Simulation summary

tetragonal germanium disulfide (space group P4_2/nmc), Ni(Ge) center | r2SCAN+rVV10 with HSE06 band edges (remark: further charges may be stable) | emission FWHM at 300 K for electron capture in charge state 0: 0.29 eV
ZrO2 (space group P42/nmc), interstitial Cu | DD-RSH-CAM (remark: further charges may be stable) | emission FWHM at 300 K for hole capture in charge state +1: 0.75 eV